Calculated properties

the coincidence interface of tetragonal MoSi2(110) with bcc Ta(110) (matched at 3:7 surface cells, rotated by 24.7°, Ta strained by 1.4% and -3.1%) was studied in r2SCAN+rVV10 (remark: not checked against measurements; an idealized interface), where its work of separation for cohesive failure in the MoSi2, leaving its interfacial layer bonded to the other side equals 4.46 J m-2.